Relaxed structures from a DFT study of interstitial C near the interface of Al2O3 on 4H-SiC(0001)

They can include metastable forms and reference structures, such as a clean host or a free molecule. Learned potentials proposed many of the starting structures, and made any amorphous part.

A periodic cell (Al50C76H4O81Si75, charge -4), relaxed in r2SCAN:
286
Lattice="11.0974 0 0 -0.4268 11.0892 0 0.2194 0.2714 24.2736" pbc="T T T"
C 8.189 0.811 0.14
C 10.356 3.135 0.247
C 7.345 3.761 0.241
C 4.315 4.489 0.179
C 6.484 6.697 0.177
C 0.435 8.225 0.205
C 5.598 9.672 0.222
C 0.03 0.176 0.281
C 5.2 1.565 0.343
C 3.454 7.591 0.335
C 8.678 8.951 0.267
C 2.619 10.568 0.308
C 2.248 2.401 0.358
C 1.312 5.294 0.385
C 9.469 6.019 0.425
Si 4.758 6.241 0.742
Si 6.503 0.298 0.803
Si 8.639 2.541 0.789
Si 5.633 3.315 0.843
Si 1.71 7.072 0.846
Si 6.893 8.445 0.77
Si 0.875 9.957 0.785
Si 0.488 1.899 0.875
Si 7.738 5.488 0.862
Si 3.928 9.284 0.916
Si 9.007 10.721 0.877
Si 3.51 1.143 0.993
Si 2.665 4.114 0.977
Si 10.723 4.789 1.047
Si 9.924 7.737 0.972
C 6.483 0.35 2.739
C 8.623 2.563 2.733
C 4.75 6.282 2.702
C 6.917 8.48 2.712
C 0.919 9.99 2.729
C 3.491 1.129 2.841
C 0.515 1.863 2.782
C 5.62 3.324 2.759
C 2.636 4.084 2.84
C 7.745 5.521 2.771
C 1.772 7.028 2.768
C 9.893 7.754 2.837
C 3.906 9.278 2.805
C 9.029 10.71 2.775
C 10.735 4.798 2.885
Si 5.194 8.007 3.347
Si 1.772 0.613 3.396
Si 9.891 1.349 3.386
Si 6.911 2.079 3.359
Si 3.928 2.853 3.432
Si 0.931 3.569 3.45
Si 9.013 4.286 3.414
Si 6.034 5.053 3.373
Si 3.062 5.818 3.4
Si 0.08 6.534 3.444
Si 8.172 7.251 3.389
Si 2.198 8.759 3.385
Si 10.317 9.491 3.394
Si 7.324 10.207 3.372
Si 4.359 10.975 3.415
C 1.777 0.609 5.292
C 9.891 1.353 5.291
C 6.901 2.087 5.272
C 3.918 2.84 5.318
C 0.932 3.566 5.331
C 9.025 4.299 5.308
C 6.038 5.053 5.279
C 3.06 5.799 5.3
C 0.076 6.526 5.324
C 8.173 7.259 5.286
C 5.192 8.001 5.264
C 2.199 8.746 5.29
C 10.319 9.489 5.288
C 7.325 10.212 5.275
C 4.343 10.97 5.302
Si 6.478 0.361 5.901
Si 3.485 1.107 5.916
Si 0.501 1.837 5.925
Si 8.601 2.576 5.914
Si 5.631 3.328 5.912
Si 2.638 4.072 5.935
Si 10.739 4.798 5.933
Si 7.747 5.538 5.913
Si 4.766 6.284 5.912
Si 1.78 7.023 5.934
Si 9.882 7.761 5.908
Si 6.894 8.491 5.902
Si 3.914 9.237 5.904
Si 0.925 9.976 5.913
Si 9.033 10.713 5.902
C 6.472 0.357 7.778
C 3.483 1.105 7.796
C 0.506 1.834 7.807
C 8.598 2.575 7.8
C 5.632 3.329 7.799
C 2.637 4.065 7.821
C 10.74 4.794 7.815
C 7.756 5.54 7.796
C 4.765 6.279 7.798
C 1.776 7.013 7.819
C 9.879 7.76 7.779
C 6.892 8.49 7.783
C 3.912 9.235 7.795
C 0.928 9.971 7.788
C 9.032 10.711 7.785
Si 0.075 0.101 8.427
Si 8.168 0.841 8.418
Si 5.199 1.595 8.409
Si 2.215 2.338 8.445
Si 10.309 3.059 8.426
Si 7.336 3.828 8.45
Si 4.348 4.554 8.445
Si 9.461 6.043 8.438
Si 6.474 6.767 8.436
Si 3.488 7.513 8.442
Si 0.481 8.252 8.426
Si 8.596 8.983 8.423
Si 5.624 9.723 8.434
Si 2.629 10.468 8.435
Si 1.349 5.284 8.466
C 8.153 0.827 10.297
C 5.2 1.599 10.27
C 2.224 2.341 10.348
C 10.3 3.039 10.296
C 4.351 4.543 10.341
C 9.473 6.052 10.306
C 6.473 6.759 10.304
C 3.479 7.514 10.326
C 0.472 8.254 10.289
C 8.588 8.981 10.293
C 5.626 9.72 10.321
C 2.629 10.475 10.324
C 10.747 11.176 10.307
C 7.347 3.836 10.361
C 1.344 5.271 10.374
Si 3.51 1.103 10.93
Si 0.5 1.817 10.897
Si 8.592 2.537 10.885
Si 5.646 3.306 10.923
Si 4.776 6.286 10.941
Si 1.744 7.033 10.916
Si 3.924 9.242 10.937
Si 9.02 10.691 10.892
Si 6.444 0.352 10.95
Si 2.646 4.066 10.98
Si 10.696 4.776 10.952
Si 7.786 5.594 11.007
Si 9.872 7.775 10.957
Si 6.889 8.471 10.981
Si 0.929 9.945 10.969
H 0.535 1.768 12.365
H 4.763 6.27 12.425
O 8.495 2.388 12.527
O 10.522 4.645 12.524
O 1.683 7.12 12.507
O 9.062 10.713 12.521
O 6.269 0.451 12.585
O 3.659 1.163 12.592
O 5.643 3.164 12.58
O 7.916 5.77 12.613
O 9.735 7.914 12.602
O 6.907 8.327 12.572
O 3.934 9.375 12.551
O 0.936 9.799 12.599
O 2.82 4.016 12.651
Al 4.079 2.788 13.537
Al 4.322 10.872 13.519
Al 8.026 7.367 13.577
Al 6.934 2.22 13.699
Al 9.421 3.957 13.714
Al 1.944 8.415 13.705
Al 9.575 0.963 13.773
Al 10.047 9.361 13.766
O 10.39 2.498 14.126
Al 2.681 5.149 14.199
O 7.771 3.664 14.496
O 10.395 11.009 14.475
O 7.985 0.934 14.589
O 5.143 1.736 14.57
O 2.809 6.91 14.582
O 8.591 8.794 14.645
O 2.746 9.984 14.581
O 4.057 4.133 14.748
O 2.002 1.459 14.836
O 0.444 8.785 14.755
Al 1.056 10.828 14.853
O 1.293 4.341 14.999
Al 0.741 2.614 15.117
O 9.796 5.04 15.089
O 5.189 10.437 15.124
O 7.636 6.64 15.207
Al 7.951 4.961 15.766
Al 6.755 11.045 15.781
Al 0.163 5.336 16.022
Al 3.885 9.511 16.068
Al 4.809 1.205 16.252
Al 8.033 8.198 16.305
O 0.913 6.819 16.43
Al 2.9 7.052 16.373
Al 4.585 4.258 16.484
O 4.631 7.98 16.467
Al 0.329 8.49 16.64
O 0.593 10.525 16.624
O 10.997 2.248 16.669
O 6.423 4.128 16.689
O 6.474 1.232 16.875
O 2.341 8.75 16.868
O 7.433 9.899 16.883
O 3.46 10.999 17.015
O 4.15 2.586 17.142
O 9.649 8.351 17.138
O 8.936 4.931 17.357
C 3.617 5.592 17.357
Al 0.289 0.796 17.57
O 0.45 4.564 17.629
Al 6.969 2.751 17.706
O 7.125 7.181 17.681
Al 10.118 3.473 17.818
Al 1.935 10.301 17.865
O 8.648 2.439 18.048
Al 5.035 6.999 17.991
O 1.888 0.959 18.356
Al 2.094 5.014 18.371
Al 8.491 6.304 18.403
Al 3.304 2 18.588
O 0.584 8.814 18.566
Al 7.028 10.215 18.644
O 9.748 11.09 18.558
O 5.42 9.733 18.682
Al 9.883 8.919 18.988
O 3.826 7.747 19.208
O 10.66 2.557 19.331
O 6.271 3.257 19.337
O 2.422 3.395 19.254
Al 9.239 1.299 19.421
O 9.697 7.119 19.402
Al 2.062 8.047 19.443
O 2.544 9.888 19.482
O 7.423 0.762 19.573
O 4.555 1.102 19.59
O 5.496 6.107 19.62
O 1.61 6.237 19.582
O 8.128 9.236 19.57
Al 4.202 10.361 19.64
O 8.193 5.274 19.847
Al 6.539 4.852 20.048
Al 1.039 2.838 20.209
Al 6.044 1.87 20.426
Al 4.262 6.908 20.707
Al 9.406 6.228 20.936
O 10.157 9.449 20.916
O 1.596 1.378 21.114
O 9.68 0.872 21.16
O 0.745 4.222 21.231
O 2.441 7.8 21.283
Al 8.409 9.117 21.349
Al 1.577 6.016 21.397
O 4.321 10.086 21.384
O 4.562 2.585 21.64
O 3.464 5.467 21.554
Al -0.17 11.14 21.573
O 10.966 6.872 21.733
O 8.185 7.327 21.704
O 7.319 2.236 21.82
O 5.517 7.735 21.79
O 6.476 4.959 21.882
O 7.129 10.235 21.999
Al 3.104 1.541 22.099
O 9.301 4.661 22.092
Al 2.748 9.424 22.089
O 1.064 9.877 22.077
Al 8.342 0.788 22.367
Al 6.741 6.7 22.476
Al -0.098 8.544 22.459
Al 5.52 9.438 22.533
Al 7.745 3.857 22.555
Al 4.063 4.138 22.554
Al 10.932 4.25 22.736
O 9.322 9.171 23.12
O 2.951 11.171 23.116
O 11.082 0.699 23.181
O 2.681 2.91 23.171
O 1.249 5.364 23.238
O 3.742 8.578 23.32
H 5.387 1.833 23.524
H 9.753 6.332 23.612

A periodic cell (Al50C76H4O81Si75, charge +1, net moment 1 μB), relaxed in r2SCAN:
286
Lattice="11.0974 0 0 -0.4268 11.0892 0 0.2194 0.2714 24.2736" pbc="T T T"
C 8.158 0.786 0.124
C 10.304 3.064 0.223
C 7.292 3.733 0.218
C 4.257 4.424 0.18
C 6.462 6.643 0.23
C 0.419 8.188 0.226
C 5.567 9.617 0.18
C 0.037 0.079 0.295
C 5.152 1.502 0.317
C 3.407 7.497 0.265
C 8.663 8.9 0.258
C 2.564 10.461 0.287
C 2.188 2.321 0.384
C 1.27 5.217 0.38
C 9.438 5.964 0.431
Si 6.465 0.253 0.806
Si 8.585 2.507 0.796
Si 5.585 3.255 0.843
Si 4.717 6.175 0.765
Si 6.872 8.387 0.789
Si 0.436 1.826 0.892
Si 7.709 5.435 0.907
Si 1.686 6.996 0.871
Si 3.903 9.191 0.895
Si 0.851 9.884 0.89
Si 8.98 10.67 0.856
Si 3.47 1.057 0.984
Si 2.615 4.038 1.01
Si 9.892 7.682 0.997
Si 10.683 4.723 1.054
C 6.452 0.281 2.727
C 8.583 2.506 2.73
C 4.716 6.211 2.707
C 6.89 8.425 2.713
C 3.454 1.042 2.829
C 0.473 1.788 2.786
C 5.584 3.253 2.751
C 7.715 5.456 2.792
C 1.734 6.951 2.779
C 9.864 7.69 2.849
C 3.871 9.188 2.773
C 0.895 9.91 2.782
C 9.006 10.652 2.757
C 2.599 4.009 2.854
C 10.701 4.725 2.886
Si 1.738 0.543 3.424
Si 9.852 1.286 3.398
Si 6.875 2.013 3.366
Si 3.895 2.773 3.437
Si 8.98 4.219 3.434
Si 6 4.98 3.386
Si 3.03 5.744 3.42
Si 8.143 7.19 3.409
Si 5.169 7.933 3.356
Si 2.169 8.675 3.413
Si 10.281 9.425 3.423
Si 7.3 10.148 3.379
Si 4.326 10.895 3.412
Si 0.892 3.495 3.467
Si 0.044 6.461 3.465
C 1.746 0.538 5.316
C 9.86 1.283 5.302
C 6.87 2.014 5.277
C 3.886 2.76 5.321
C 0.897 3.492 5.344
C 8.995 4.228 5.322
C 6.007 4.98 5.287
C 3.03 5.726 5.315
C 0.044 6.454 5.343
C 8.146 7.197 5.302
C 5.165 7.934 5.27
C 2.175 8.671 5.311
C 10.286 9.422 5.313
C 7.299 10.147 5.284
C 4.313 10.891 5.303
Si 6.447 0.289 5.915
Si 3.456 1.032 5.932
Si 0.469 1.766 5.949
Si 8.571 2.504 5.927
Si 5.598 3.252 5.915
Si 2.606 3.995 5.943
Si 7.718 5.473 5.918
Si 4.74 6.215 5.92
Si 9.855 7.694 5.934
Si 6.867 8.427 5.918
Si 3.888 9.164 5.923
Si 0.897 9.901 5.939
Si 9.002 10.647 5.926
Si 10.707 4.724 5.952
Si 1.751 6.948 5.951
C 6.439 0.284 7.807
C 3.457 1.03 7.821
C 0.477 1.762 7.841
C 8.571 2.503 7.818
C 5.601 3.254 7.802
C 2.607 3.989 7.832
C 10.712 4.72 7.84
C 7.733 5.479 7.798
C 4.745 6.213 7.81
C 1.751 6.937 7.841
C 9.861 7.693 7.819
C 6.866 8.424 7.812
C 3.885 9.163 7.824
C 0.902 9.891 7.829
C 9.003 10.645 7.819
Si 8.134 0.775 8.441
Si 5.167 1.525 8.431
Si 7.307 3.768 8.425
Si 4.32 4.487 8.429
Si 9.435 5.971 8.448
Si 6.456 6.695 8.448
Si 3.462 7.435 8.448
Si 8.572 8.916 8.447
Si 2.191 2.264 8.466
Si 10.28 2.988 8.453
Si 1.323 5.209 8.471
Si 0.469 8.167 8.467
Si 5.594 9.65 8.461
Si 2.603 10.399 8.46
Si 10.72 11.118 8.453
C 8.114 0.767 10.345
C 5.167 1.537 10.313
C 10.265 2.972 10.347
C 7.314 3.79 10.318
C 4.324 4.482 10.322
C 9.454 5.982 10.328
C 6.467 6.685 10.341
C 3.456 7.425 10.346
C 8.568 8.917 10.334
C 10.726 11.1 10.348
C 2.202 2.271 10.391
C 1.324 5.191 10.391
C 0.479 8.151 10.38
C 5.587 9.64 10.377
C 2.604 10.403 10.369
Si 0.477 1.748 10.933
Si 8.527 2.5 10.873
Si 5.623 3.265 10.873
Si 4.764 6.205 10.937
Si 3.878 9.143 10.938
Si 8.99 10.638 10.908
Si 6.4 0.285 10.988
Si 3.481 1.04 10.997
Si 2.636 4.001 10.965
Si 10.686 4.712 10.973
Si 7.779 5.508 11.009
Si 1.758 6.906 10.966
Si 9.851 7.699 10.972
Si 6.868 8.397 11.004
Si 0.908 9.871 10.991
H 0.54 1.682 12.403
H 4.736 6.185 12.431
O 8.303 2.529 12.519
O 5.65 3.267 12.546
O 6.171 0.344 12.628
O 10.548 4.667 12.566
O 1.882 6.875 12.641
O 9.727 7.848 12.645
O 6.892 8.213 12.606
O 3.765 9.198 12.602
O 9.041 10.682 12.553
O 3.609 1.054 12.678
O 2.843 4.098 12.655
O 8.011 5.603 12.669
O 0.911 9.668 12.658
Al 9.168 4.064 13.532
Al 4.23 10.783 13.454
Al 4.194 3.227 13.584
Al 8.091 7.361 13.563
Al 2.148 8.46 13.638
Al 6.877 2.344 13.74
Al 10.065 9.379 13.697
Al 9.539 0.941 13.789
Al 2.57 5.55 13.941
O 10.215 2.539 13.958
O 10.417 11.042 14.459
O 7.936 1.012 14.595
O 5.187 2.146 14.637
O 7.675 3.76 14.611
O 8.612 8.878 14.623
O 2.749 9.963 14.623
O 1.959 2.463 14.709
O 4.021 4.602 14.758
O 2.891 7.161 14.769
C 2.36 1.348 14.919
O 0.439 8.8 14.857
Al 0.978 10.604 14.872
Al 0.219 3.324 14.996
O 1.289 4.824 14.979
O 9.96 4.766 15.166
O 7.775 6.698 15.241
O 5.082 10.611 15.161
Al 7.853 5.031 15.837
Al 6.669 11.218 15.811
Al 0.142 5.601 16.103
Al 3.817 9.643 16.12
Al 4.711 1.383 16.166
Al 8.123 8.373 16.247
Al 4.463 4.461 16.461
Al 2.843 7.218 16.531
O 10.897 2.466 16.559
O 0.978 6.97 16.733
Al 0.345 8.653 16.744
O 0.549 10.685 16.664
O 6.269 4.409 16.815
O 4.544 8.046 16.822
O 6.368 1.408 16.891
O 2.317 8.929 16.948
O 7.333 10.021 16.899
O 4.051 2.815 17.096
O 3.464 11.156 17.067
O 9.662 8.447 17.191
O 8.957 5.179 17.315
O 3.273 5.591 17.309
Al 0.191 1.03 17.535
O 0.391 4.729 17.686
O 7.248 7.456 17.69
Al 6.805 2.92 17.763
Al 10.033 3.638 17.752
Al 1.908 10.519 17.891
O 8.513 2.714 18.103
Al 5.603 7.816 18.239
O 1.828 1.193 18.318
Al 8.637 6.558 18.381
Al 1.917 5.202 18.471
O 9.618 11.261 18.504
Al 3.299 2.156 18.56
O 0.542 9.091 18.648
Al 7.094 10.344 18.69
O 5.506 9.524 18.893
Al 9.869 9.132 19.04
O 10.659 2.608 19.17
O 2.416 3.589 19.229
Al 9.134 1.497 19.39
O 6.115 3.489 19.387
O 2.616 10.106 19.428
O 7.366 0.857 19.52
O 4.594 1.224 19.478
O 5.336 6.495 19.534
O 9.808 7.285 19.467
O 8.138 9.308 19.617
O 1.688 6.474 19.717
Al 4.268 10.5 19.695
O 8.11 5.545 19.753
Al 1.757 8.452 19.853
Al 6.453 5.151 19.959
Al 1.02 2.849 20.09
Al 5.865 2.089 20.5
O 3.393 8.198 20.568
Al 9.41 6.296 20.943
O 10.171 9.759 20.911
O 1.501 1.376 21.024
Al 4.391 6.937 21.092
O 9.603 1.217 21.192
O 0.658 4.184 21.171
Al 1.482 5.821 21.45
Al 8.504 9.199 21.42
Al 11.13 0.297 21.491
O 1.338 9.063 21.544
O 4.505 10.37 21.455
O 4.391 2.574 21.62
O 3.401 5.497 21.612
O 8.263 7.411 21.728
O 7.176 2.353 21.8
O 6.435 5.165 21.791
O 10.998 6.836 21.763
O 5.717 7.909 21.864
O 9.232 4.689 22.011
Al 3.004 9.359 22.045
O 7.267 10.387 21.967
Al 2.949 1.451 22.133
Al 8.251 0.969 22.384
Al 7.638 3.97 22.529
Al 5.75 9.628 22.49
Al 3.904 4.081 22.628
Al 6.863 6.802 22.58
Al -0.006 8.492 22.576
Al 10.828 4.187 22.73
O 2.72 10.966 23.034
O 0.37 0.382 23.142
O 3.491 8.03 23.102
O 9.375 9.156 23.112
O 2.569 2.825 23.181
O 1.216 5.241 23.222
H 5.344 1.763 23.496
H 9.709 6.28 23.617

A periodic cell (Al50C76H4O81Si75, charge -1, net moment 1 μB), relaxed in r2SCAN:
286
Lattice="11.0974 0 0 -0.4268 11.0892 0 0.2194 0.2714 24.2736" pbc="T T T"
C 8.151 0.784 0.118
C 10.296 3.066 0.226
C 7.284 3.732 0.215
C 4.252 4.425 0.177
C 6.455 6.642 0.219
C 0.402 8.188 0.218
C 5.557 9.617 0.164
C 0.025 0.077 0.29
C 5.146 1.504 0.312
C 3.401 7.507 0.254
C 8.647 8.898 0.264
C 2.556 10.464 0.258
C 2.183 2.321 0.372
C 1.264 5.22 0.379
C 9.43 5.964 0.43
Si 6.458 0.251 0.795
Si 8.577 2.506 0.791
Si 5.579 3.256 0.841
Si 4.709 6.179 0.756
Si 6.859 8.389 0.782
Si 0.43 1.826 0.883
Si 7.7 5.435 0.9
Si 1.678 7.003 0.857
Si 3.893 9.198 0.881
Si 0.844 9.883 0.871
Si 8.97 10.67 0.854
Si 3.461 1.057 0.971
Si 2.61 4.039 1.001
Si 9.883 7.684 0.995
Si 10.677 4.726 1.053
C 6.446 0.286 2.72
C 8.576 2.51 2.727
C 5.578 3.257 2.749
C 4.71 6.216 2.7
C 6.881 8.429 2.708
C 3.448 1.046 2.819
C 0.468 1.793 2.78
C 2.594 4.012 2.847
C 7.708 5.46 2.788
C 1.729 6.956 2.769
C 9.856 7.695 2.847
C 3.866 9.196 2.764
C 0.891 9.916 2.769
C 8.999 10.658 2.755
C 10.694 4.73 2.884
Si 1.734 0.548 3.417
Si 9.847 1.293 3.397
Si 6.87 2.017 3.365
Si 3.89 2.776 3.433
Si 8.973 4.224 3.434
Si 5.994 4.986 3.385
Si 3.024 5.749 3.413
Si 8.135 7.194 3.407
Si 5.161 7.939 3.351
Si 2.164 8.682 3.404
Si 10.277 9.432 3.417
Si 7.293 10.152 3.376
Si 4.321 10.9 3.407
Si 0.887 3.5 3.463
Si 0.039 6.468 3.46
C 1.743 0.549 5.308
C 9.854 1.294 5.3
C 6.867 2.022 5.275
C 3.885 2.769 5.316
C 0.894 3.502 5.338
C 8.989 4.237 5.32
C 6.003 4.988 5.284
C 3.027 5.735 5.306
C 0.04 6.464 5.336
C 8.14 7.203 5.299
C 5.16 7.943 5.263
C 2.171 8.681 5.299
C 10.281 9.433 5.306
C 7.294 10.156 5.279
C 4.31 10.901 5.297
Si 6.444 0.298 5.918
Si 3.454 1.042 5.932
Si 0.466 1.777 5.948
Si 8.564 2.514 5.935
Si 5.597 3.262 5.922
Si 2.604 4.004 5.942
Si 7.711 5.479 5.927
Si 4.736 6.225 5.92
Si 1.748 6.959 5.944
Si 9.849 7.705 5.932
Si 6.863 8.435 5.919
Si 3.883 9.173 5.919
Si 0.893 9.912 5.934
Si 8.996 10.659 5.927
Si 10.702 4.735 5.951
C 6.439 0.296 7.803
C 3.456 1.044 7.815
C 0.475 1.777 7.833
C 8.564 2.517 7.824
C 5.604 3.267 7.806
C 2.608 4.002 7.824
C 10.707 4.735 7.831
C 7.726 5.486 7.807
C 4.743 6.226 7.805
C 1.748 6.952 7.825
C 9.854 7.709 7.81
C 6.865 8.437 7.806
C 3.881 9.174 7.811
C 0.898 9.905 7.817
C 8.999 10.662 7.814
Si 5.17 1.538 8.44
Si 4.323 4.498 8.437
Si 3.457 7.448 8.448
Si 8.131 0.79 8.459
Si 2.19 2.278 8.47
Si 10.275 3.001 8.454
Si 7.305 3.777 8.464
Si 1.322 5.226 8.462
Si 9.43 5.989 8.451
Si 6.453 6.711 8.457
Si 0.465 8.181 8.46
Si 8.569 8.936 8.451
Si 5.589 9.662 8.46
Si 2.6 10.411 8.456
Si 10.717 11.134 8.453
C 5.174 1.55 10.309
C 10.264 2.99 10.336
C 4.329 4.497 10.318
C 9.45 6.009 10.321
C 6.464 6.708 10.341
C 3.45 7.438 10.337
C 8.569 8.948 10.332
C 2.601 10.417 10.349
C 10.725 11.122 10.338
C 8.11 0.785 10.358
C 2.205 2.288 10.389
C 7.315 3.801 10.374
C 1.323 5.214 10.359
C 0.475 8.171 10.355
C 5.58 9.65 10.356
Si 0.477 1.77 10.927
Si 8.541 2.51 10.928
Si 5.608 3.273 10.931
Si 10.688 4.736 10.948
Si 4.761 6.222 10.942
Si 3.871 9.157 10.941
Si 8.993 10.669 10.935
Si 6.389 0.284 11.01
Si 3.493 1.046 10.992
Si 2.634 4.031 10.961
Si 7.78 5.543 11.038
Si 1.748 6.927 10.965
Si 9.851 7.73 10.978
Si 6.866 8.426 11.004
Si 0.907 9.886 10.979
H 0.498 1.715 12.401
H 4.74 6.21 12.429
O 10.587 4.702 12.531
O 6.156 0.27 12.627
O 3.641 1.042 12.642
O 8.416 2.473 12.586
O 5.586 3.246 12.586
O 2.818 4.153 12.617
O 1.835 6.894 12.627
O 9.742 7.916 12.632
O 6.909 8.286 12.602
O 3.746 9.205 12.585
O 0.89 9.685 12.627
O 9.081 10.763 12.575
O 8.01 5.707 12.671
Al 4.201 10.765 13.493
Al 8.104 7.439 13.582
Al 4.004 3.055 13.677
Al 9.337 4.189 13.664
Al 2.065 8.455 13.686
Al 10.128 9.477 13.705
Al 9.557 1.095 13.804
Al 6.877 2.458 13.822
Al 2.55 5.495 13.94
O 10.336 2.685 14.135
O 2.39 2.441 14.512
O 10.473 11.164 14.468
O 7.953 1.083 14.648
O 7.754 3.837 14.609
O 8.69 8.917 14.636
O 5.26 2.186 14.69
O 3.992 4.606 14.748
O 2.785 9.87 14.661
O 2.827 7.106 14.759
O 0.462 8.858 14.837
O 1.216 4.7 14.941
Al 0.74 2.945 14.994
O 9.725 5.333 15.032
Al 1.058 10.759 14.967
C 2.661 1.232 15.239
O 5.083 10.569 15.17
O 7.562 6.859 15.252
Al 7.043 0.185 15.822
Al 7.894 5.182 15.766
Al 0.08 5.565 15.989
Al 4.514 1.338 16.122
Al 8.1 8.415 16.238
Al 3.849 9.589 16.154
Al 4.462 4.445 16.432
Al 2.817 7.169 16.515
O 11.045 2.411 16.587
O 0.935 6.925 16.66
Al 0.339 8.623 16.709
O 0.527 10.558 16.737
O 6.261 4.449 16.783
O 4.551 7.975 16.811
O 6.275 1.389 16.912
O 7.317 10.045 16.896
O 2.322 8.852 16.996
O 4.086 2.847 17.174
O 9.649 8.437 17.194
O 8.913 5.108 17.313
O 3.234 5.563 17.302
O 3.59 10.99 17.287
Al 0.25 0.941 17.52
O 0.333 4.716 17.616
Al 6.781 2.926 17.661
Al 10.026 3.579 17.713
O 7.271 7.458 17.739
Al 1.925 10.435 17.943
O 8.502 2.623 18.005
Al 5.606 7.768 18.221
O 1.841 1.123 18.364
Al 1.854 5.17 18.415
Al 8.648 6.511 18.362
O 9.659 11.256 18.533
Al 3.276 2.154 18.558
O 0.536 9.011 18.678
Al 7.07 10.318 18.685
O 5.509 9.464 18.909
Al 9.867 9.087 19.015
O 10.587 2.656 19.214
O 2.347 3.572 19.213
Al 9.123 1.481 19.358
O 6.163 3.454 19.36
O 7.348 0.828 19.546
O 4.552 1.235 19.522
O 5.345 6.439 19.516
O 9.793 7.258 19.465
O 2.569 10.067 19.532
O 8.158 9.33 19.623
Al 4.237 10.513 19.578
O 1.642 6.414 19.704
O 8.127 5.51 19.759
Al 6.47 5.106 19.929
Al 1.737 8.374 19.857
Al 0.977 2.835 20.092
Al 5.901 2.05 20.453
O 3.375 8.109 20.546
Al 9.398 6.273 20.933
O 1.482 1.374 21.035
Al 4.408 6.88 21.048
O 10.188 9.711 20.96
O 9.592 1.179 21.184
O 0.649 4.16 21.198
Al 1.473 5.793 21.436
Al 8.497 9.187 21.415
O 4.505 10.332 21.384
Al 11.123 0.279 21.482
O 4.415 2.578 21.624
O 3.396 5.473 21.613
O 1.346 8.975 21.561
O 8.257 7.396 21.721
O 7.178 2.334 21.802
O 6.428 5.143 21.778
O 10.973 6.8 21.769
O 5.708 7.875 21.842
O 9.216 4.673 22.025
Al 3.017 9.341 21.967
O 7.255 10.361 21.977
Al 2.973 1.446 22.093
Al 8.243 0.946 22.369
Al 7.625 3.95 22.521
Al 5.72 9.604 22.455
Al 3.914 4.065 22.618
Al 6.856 6.782 22.563
Al -0.035 8.482 22.551
Al 10.815 4.19 22.734
O 2.732 10.96 23.004
O 0.346 0.364 23.14
O 3.517 8.072 23.101
O 9.348 9.135 23.126
O 2.581 2.807 23.173
O 1.212 5.235 23.227
H 5.341 1.771 23.492
H 9.705 6.283 23.617
